Simulation summary

crystal  symmetry  case  theory  remark  ω_max(Γ) [cm⁻¹]
wurtzite AlP  P63mc  at 1.5 GPa  DFT (r2SCAN)  without LO-TO splitting  448
AlB2-type ScB₂  P6/mmm  -0.8% biaxial strain in the (0001) plane  PET-OMat-S (machine-learned potential)  without LO-TO splitting  788
SnAu₂Mg  P4/mmm  -  DFT (r2SCAN)  without LO-TO splitting  201
RhIr₂Ta₃Zr₆  Cmmm  +1.5% biaxial strain in the (100) plane  PET-OMAD-S (machine-learned potential)  without LO-TO splitting  202
VGeP  I4mm  -  HSEsol  without LO-TO splitting  368
ZrSrP₂O₈  C2/m  -  DFT (r2SCAN)  without LO-TO splitting  1205
AgLi₃Ba₄As₄  Imm2  -  DFT (r2SCAN)  without LO-TO splitting  355
WAlInO₆  P3̄1c  -  r2SCAN+D3(BJ)-ATM  without LO-TO splitting  831
SnPd₂Ca  R3̄m  +4.5% uniaxial strain along [1-100]  hybrid DFT (HSE06)  without LO-TO splitting  220
Rh₂WMg  P4/mmm  -  hybrid DFT (HSE06)  without LO-TO splitting  292
AlGaS₂Se  Cm  -0.5% biaxial strain in the (100) plane  hybrid DFT (HSE06)  without LO-TO splitting  502
InGe₂SbSe₅  P3m1  -  rVV10  without LO-TO splitting  212